DFT results

We ran r2SCAN on Cl at the fcc Rh Σ9 (221)[1-10] symmetric tilt GB (Rh-site substitution, d = 0.7 Å from the GB plane, GB area per solute 0.87 nm²) (remark: this method missed its lab check) and found that its segregation energy from a substitutional site in bulk Rh (negative if bound) is -1.08 eV.